Computed values

1. orthorhombic CuGeO3, Nb_Ge defect, on 1 of 6 sublattice sites: rVV10 (remark: not the ground state) calculated energy of the lowest unoccupied state relative to the highest occupied state 0.000 eV
2. (100)-oriented AcHO2 surface [P21/m], 13.0-Å-thick slab: DFT-LDA calculated band gap 2.85 eV